| Compound | System | Method | Remark | Harmonic O-H stretching frequency [cm-1] | O-H bond length [Å] | H Bader charge [e] |
|---|---|---|---|---|---|---|
| interstitial H in a-InGaZnO4 at a reduced density of 5.24 g/cm³ | charge state +1, H forms a hydroxyl on an O with one In (2.11 Å) and two Zn neighbours (2.17, 2.19 Å), nearest other O 2.39 Å from H | r²SCAN | a learned potential made the glass; this method's wavenumbers just missed their lab check | 3628 | 0.973 | 0.60 |